Computed values

r²SCAN+rVV10 run on Na₄TlCl₅ (space group I4/m) finished: crystal density = 3.25 g/cm³, signed distance to the hull of all other phases (positive above) = 47 meV per atom, crystal binding energy relative to isolated atoms = 3.26 eV per atom
r²SCAN run on Tl₂PdBrF₃ (space group Amm2) finished: cell volume per atom = 22 Å³/atom
HSE06 run on cubic CsSrCl3 (space group Pm-3m) finished: magnetization M = 0.0 Bohr magnetons per atom
r²SCAN run on K₂Pt₄Zn₃ (space group Ibam) finished: cell volume per atom = 22 Å³/atom
r²SCAN run on VMnB (space group P6̄2m) finished: ΔEf = -0.5 eV per atom
PBE run on WFe₂Be (space group Fm3̄m) finished: calculated E_gap = 0.0 eV
r²SCAN+U run on CaBiO₂Cl (space group P2₁/m) finished: crystal density = 5.30 g/cm³, signed distance to the hull of all other phases (positive above) = 18 meV per atom
HSE06 run on CaW₂O₇ (space group R3̄m) finished: calculated Eg^dir = 5.98 eV, crystal density = 3.44 g/cm³, signed distance to the hull of all other phases (positive above) = 37 meV per atom
r²SCAN run on Ir₃Si (space group P4/mbm) finished: magnetization M = 0.0 Bohr magnetons per atom
HSEsol run on GaAl₂TeBr₅ (space group Pm) finished: cell volume per atom = 34 Å³/atom
r²SCAN run on Ta₄Zn₃ (space group P6/mmm) finished: cell volume per atom = 16 Å³/atom
r²SCAN run on Ta3Si5P (space group C2) finished: shear modulus G = 150.2 GPa, Young modulus = 358 GPa
r²SCAN run on NaNbB2O6 (space group Pna21) finished: crystal density = 3.05 g/cm³, signed distance to the hull of all other phases (positive above) = 36 meV per atom, crystal binding energy relative to isolated atoms = 6.33 eV per atom
r²SCANh run on KInTe₂ (space group I4/mcm) finished: calculated E_gap = 1.9 eV
GW (G0W0 from r²SCAN) run on Li2TiO3 (space group P3112) finished: calculated E_gap = 4.6 eV
r²SCAN run on BeBON (space group R3m) finished: cell volume per atom = 6 Å³/atom
r²SCAN run on LiNbN₂ (space group Pc) finished: ΔEf = -1.1 eV per atom
r²SCAN run on TiTc₂O₆ (space group C2/m) finished: cell volume per atom = 10 Å³/atom
r²SCAN+U+rVV10 run on Li₁₃Cr₅O₁₈ (space group C2/c) (remark: the magnetic order is undecided) finished: largest atomic magnetic moment = 1.66 Bohr magnetons
PBE run on TaNiP (space group Pnma) finished: calculated E_gap = 0.0 eV
r²SCANh run on pyrochlore LHO (space group Fd3̄m) finished: ΔEf = -3.9 eV per atom
r²SCAN run on Mg₃CdS₄ (space group Pmn2₁) finished: magnetization M = 0.0 Bohr magnetons per atom
r²SCAN run on YRh₂B (space group Pnma) finished: ΔEf = -0.6 eV per atom
PBEsol run on Ti2Fe3BiSb (space group Fd-3m) finished: ΔEf = -0.1 eV per atom
r²SCAN run on Sm3ZrBi5 (space group P63/mcm) (remark: 4f moments left out) finished: magnetization M = 0.0 Bohr magnetons per atom
PBE run on KCuZrTe₃ (space group Cmcm) finished: ΔEf = -0.8 eV per atom
r²SCAN run on LiLa₂RhO₆ (space group P2₁/c) finished: largest atomic magnetic moment = 0.90 Bohr magnetons, magnetisation μ0M = 0.19 T, magnitude of the spin polarization at the Fermi level = 100 %, energy of the lowest non-ferromagnetic order relative to the ferromagnetic state = 11 meV per magnetic atom
r²SCAN run on LaFeSbO₆ (space group P1) finished: largest atomic magnetic moment = 3.13 Bohr magnetons, magnetisation μ0M = 0.00 T, energy of the lowest non-ferromagnetic order relative to the ferromagnetic state = -1 meV per magnetic atom
r²SCAN run on K2In4O7 (space group P-31m) finished: crystal density = 5.43 g/cm³, crystal binding energy relative to isolated atoms = 4.16 eV per atom
HSE06 run on Ca₇Bi₂S₁₀ (space group R3̄m) finished: calculated Eg^dir = 2.09 eV
DD-r²SCANH with spin-orbit coupling run on claudetite (diarsenic trioxide) (space group P2₁/c) finished: DD-r²SCANH direct–fundamental gap difference Eg,dir − Eg = 0.24 eV
r²SCAN with spin-orbit coupling in second variation run on B2 HfCo finished: r2SCAN orbital moment on the atom with the largest magnetic moment = 0.067 Bohr magnetons